When Ni<sub>9</sub>ZnSi<sub>2</sub> (P4/mmm, #123) is calculated with r2SCAN, the real part of the relative permittivity at 633 nm is -12 and the imaginary part of the relative permittivity at 633 nm is 26.
We ran r2SCAN+rVV10 on YbTc<sub>2</sub>O<sub>8</sub> (P-3m1, #164) and found that its Yb-projected spin moment magnitude from a calculation with spin-orbit coupling is 0.27 Bohr magnetons.
When SrMgSnSe<sub>4</sub> (Fdd2, #43) is calculated with HSE06, the calculated minimum vertical gap between the valence and conduction bands is 2.85 eV, the calculated band gap with SOC is 2.75 eV and the calculated lowest direct energy gap with spin–orbit effects is 2.75 eV. When SrMgSnSe4 (orthorhombic) is measured, the band gap is 1.8 eV.
We ran r2SCAN+rVV10 on OsO<sub>3</sub>F<sub>2</sub> (P2<sub>1</sub>/c, #14) and found that its energy above the ground-state hull is 0.0 meV/atom, its E<sub>coh</sub> is 4.51 eV per atom, its volumetric mass density is 6.02 g/cc and its SOC-corrected formation energy is -1.352 eV per atom.
We ran HSE06 on In2CrF8 (C2/m) and found that its size of the largest magnetic moment inside any chromium atomic sphere is 3.11 Bohr magnetons.
When Fe<sub>14</sub>CoZn (Cmmm, #65) is calculated with r2SCAN, the main component V<sub>zz</sub> of the EFG tensor at Co is 3.21 ×10²¹ V/m², the Co quadrupolar asymmetry parameter η<sub>Q</sub> is 0.22, the unsigned quadrupole coupling constant (QCC) of Co is 32.6 MHz, the max. NQR freq. (Co) is 6.94 MHz, the main component V<sub>zz</sub> of the EFG tensor at Zn is 1.11 ×10²¹ V/m² and the Zn quadrupolar asymmetry parameter η<sub>Q</sub> is 0.35.
We ran r2SCAN+U on Ca<sub>2</sub>InMoO<sub>6</sub> (P2<sub>1</sub>/c, #14) and found that its hydrostatic pressure coefficient of the energy gap is -4.5 meV/GPa, its calculated V(dE_g/dV) is 0.72 eV, its calculated change in the smallest direct energy gap per unit volumetric strain is 0.75 eV, its logarithmic volume derivative of the magnetic moment is 0.27 and its B is 160 GPa.
We ran r2SCAN+SOC on C<sub>24</sub>H<sub>40</sub>O<sub>6</sub> (P-1, #2) and found that its spin splitting of the valence band is 0.00 meV, its valence-band linear Rashba/Dresselhaus spin-splitting coefficient is 0.00 eV Å, its spin splitting Δ<sub>CB</sub> is 0.00 meV and its spin-splitting coefficient α for conduction electrons is 0.00 eV Å.
We ran r2SCAN on HfMo<sub>4</sub> (C2/m, #12) and found that its density of electronic states at ε<sub>F</sub> is 0.54 per eV per atom.
We ran r2SCAN shifted to the HSE06 gap on Sc2NiPdSb2 (Pm) and found that its n<sub>c</sub>(589 nm) is 4.55, its index of refraction for 589 nm light polarized perpendicular to the bc-plane is 4.61 and its RI at 589 nm (along b) is 4.60.
When TlInGe<sub>2</sub>Br<sub>8</sub> (P-1, #2) is calculated with r2SCAN+rVV10, the avg. Bader charge (Tl) is 0.72 e, the avg. Bader charge (In) is 1.51 e, the avg. Bader charge (Ge) is 1.00 e and the avg. Bader charge (Br) is -0.53 e.
When SrLuCuSe3 (Cmcm) is calculated with r2SCAN, the CBM effective mass is 0.56 m0.
We ran r2SCAN on ScRhZn<sub>2</sub> (Pmmn, #59) and found that its formation enthalpy is -0.60 eV per atom.
When Tb<sub>5</sub>Ga<sub>3</sub> (I4/mcm, #140) is calculated with r2SCAN, the density of electronic states at ε<sub>F</sub> is 0.73 per eV per atom.
We ran r2SCAN+rVV10 on NaTlIn2Br8 (R32) and found that its main component V<sub>zz</sub> of the EFG tensor at In is -0.41 ×10²¹ V/m², its In quadrupolar asymmetry parameter η<sub>Q</sub> is 0.00, its unsigned quadrupole coupling constant (QCC) of In is 7.64 MHz and its max. NQR freq. (In) is 1.27 MHz.
When Pd2GeAs (Pmc21) is calculated with r2SCAN, the reflectivity at 450 nm is 51 %, the reflectivity at 550 nm is 55 %, the reflectivity at 633 nm is 57 % and the reflectivity at 650 nm is 57 %.
When Y<sub>5</sub>SbTe<sub>4</sub> (I4/mmm, #139) is calculated with r2SCAN+rVV10, the mean imaginary dielectric constant ε₂ due to interband transitions at wavelengths of 800 to 2500 nm is 12.
We ran r2SCAN on the 193Ir Mössbauer spectrum of YIr2Sn2 (P4/nmm) and found that its mean IS (vs. metallic Ir) is -0.28 mm/s.
We ran r2SCAN on LiYRuH<sub>6</sub> (F-43m, #216) and found that its CBM effective mass is 0.67 m0.
When TmOsB<sub>4</sub> (Pbam, #55) is calculated with r2SCAN, the bulk modulus B<sub>0</sub> is 252 GPa.
We ran r2SCAN on Ba2BiMgO6 (Fm-3m) and found that its Ba 5p orbital occupancy per atom is 5.9, its occupied Ba 5p band center relative to the Fermi level is -10.28 eV, its Bi 6s orbital occupancy per atom is 0.9, its occupied Bi 6s band center relative to the Fermi level is -8.37 eV, its Bi 6p orbital occupancy per atom is 1.1 and its occupied Bi 6p band center relative to the Fermi level is -3.74 eV.
When ScIr<sub>2</sub>Ga<sub>4</sub> (R-3m, #166) is calculated with r2SCAN, the main component V<sub>zz</sub> of the EFG tensor at Sc is 0.31 ×10²¹ V/m², the Sc quadrupolar asymmetry parameter η<sub>Q</sub> is 0.00, the unsigned quadrupole coupling constant (QCC) of Sc is 1.63 MHz and the max. NQR freq. (Sc) is 0.349 MHz.
When MnIn<sub>2</sub>Se<sub>3</sub>S (P1, #1) is calculated with HSE06, the calculated minimum vertical gap between the valence and conduction bands is 2.11 eV.
When Mg3In3Sn2 (Pmmm) is calculated with r2SCAN, the avg. Bader charge (Mg) is 1.45 e, the avg. Bader charge (In) is -0.57 e and the avg. Bader charge (Sn) is -1.32 e.